Simulation summary

hydroxylated (-111) surface of monoclinic HfO<sub>2</sub> with 2.3 terminal and 2.3 bridging OH groups per nm², surface Hf atom (bonded to 6 O, and to O of the adsorbate; 1.6 Å below the adsorbate-free surface's top heavy atom; one of 2 alike) beside the adsorbed product of the step O-H* + Hf(OiPr)4 → O-Hf(OiPr)3* + iPrOH, surface coverage 0.76 nm⁻²; PBEsol ΔSCF on r2SCAN+rVV10 geometries (remark: its lab check passed, but had no case like this; its calibration, in a metal, may not carry over; the product may have lower forms; less sure for a transition metal in a compound); E<sub>B</sub>(Hf 4f7/2) (adsorbate-free surface E<sub>vac</sub> = 0, calibrated to one experimental line): 21.11 eV
OH-terminated α-cristobalite SiO<sub>2</sub>(101) bearing 4.9 single Si–OH groups per square nanometer, Hf atom (in C2H8GaHfO3; bonded to 3 O, and to 2 O of the surface) of the adsorbed product of the step Hf-O-H* + GaMe3 → Hf-O-GaMe2* + CH4 (earlier: HfCl4 binds at O-H and loses Cl as HCl, then H2O replaces the grafted group's Cl with OH, releasing HCl (three times)), surface coverage 0.61 nm⁻²; r2SCAN ΔSCF on r2SCAN+rVV10 geometries (remark: its lab check passed, but had no case like this; its calibration, in a metal, may not carry over; the product may have lower forms; less sure for a transition metal in a compound); E<sub>B</sub>(Hf 4f7/2) (adsorbate-free surface E<sub>vac</sub> = 0, calibrated to one experimental line): 22.63 eV